{"formula": "Ba₂MgO₃ (001) surface", "sg": "C2/c", "xc": "r2SCAN", "surface energy γ [J/m^2]": 0.78}
{"formula": "Co2AlSi", "sg": "Fm-3m", "case": "(111) surface", "xc": "r2SCAN", "surface energy γ [J/m^2]": 2.31}
{"formula": "DyNiGa₂ (010) surface", "sg": "Cmcm", "case": "non-spin-polarized", "xc": "r2SCAN", "surface energy γ [J/m^2]": 1.31}
{"formula": "ZnBeSi₂N₄ (230) surface", "sg": "Pc", "xc": "r2SCAN+rVV10", "remark": "may be polar", "surface energy γ [J/m^2]": 2.75}
{"formula": "MgZnSnO₄ (210) surface", "sg": "P4₁22", "xc": "r2SCAN", "surface energy γ [J/m^2]": 1.66}
{"formula": "LaCu₅In (100) surface", "sg": "Pnnm", "xc": "r2SCAN", "surface energy γ [J/m^2]": 1.40}
{"formula": "Tl2Pb2Te3", "sg": "C2/c", "case": "(10-1) surface", "xc": "r2SCAN+rVV10", "remark": "perhaps lowered by a distortion", "surface energy γ [J/m^2]": 0.33}
{"formula": "U2Ru2Sn", "sg": "P4/mbm", "case": "(201) surface", "xc": "r2SCAN", "surface energy γ [J/m^2]": 1.11}
{"formula": "Cd₃BeTe₄ (310) surface", "sg": "P4̄3m", "xc": "r2SCAN+rVV10", "remark": "perhaps lowered by a distortion", "surface energy γ [J/m^2]": 0.50}
{"formula": "L12 Ni₃In (221) surface", "xc": "r2SCAN", "surface energy γ [J/m^2]": 1.64}
{"formula": "Ti₄GaSi₇ (110) surface", "sg": "I4̄m2", "xc": "r2SCAN", "surface energy γ [J/m^2]": 1.79}
{"formula": "Ag3Au3In", "sg": "P63/m", "case": "(0001) surface", "xc": "r2SCAN", "surface energy γ [J/m^2]": 0.81}